Computed values

MoMnP in Pnma was studied in r2SCAN, where its exothermicity of reaction with solid S equals 2.15 eV per S atom and its first-step mass gain due to S uptake equals 17.6 %.
Within r2SCAN, half-Heusler CuMgSb is found to have an exothermicity of reaction with solid S of 2.34 eV per S atom and a first-step mass gain due to S uptake of 15.3 %.
Within r2SCAN, Cu13Li3 in Im-3m, cubic (remark: the crystal is unstable) is found to have an exothermicity of reaction with solid S of 4.50 eV per S atom.
Within r2SCAN, AuBe5-type Ni5Hf (remark: the crystal is unstable) is found to have an exothermicity of reaction with solid S of 1.76 eV per S atom.
CuHfSi in Pnma, orthorhombic was studied in r2SCAN, where its exothermicity of reaction with solid S equals 1.91 eV per S atom and its first-step mass gain due to S uptake equals 11.9 %.